Formula & Case & Theory & Remark & ⁹¹Zr anisotropic hyperfine coupling constant b (A∥ = a + 2b) [MHz] \\
\hline
m-ZrO₂ & La–vacancy complex (La_Zr–v_O), charge -2, spin 1/2, on the O site with 3 Zr at a mean 2.09 Å, about C1 symmetry, nucleus: Zr with 7 O at 2.06 to 2.26 Å, 3.55 Å from the atom with the most spin & r²SCAN on HSE06 geometries & hardly checked against measurements for such a metal; the orbital term is left out, and may be large; the isotropic part lacks core polarization; in a test radical the isotropic part was over 25% off the all-electron value & -0.64 \\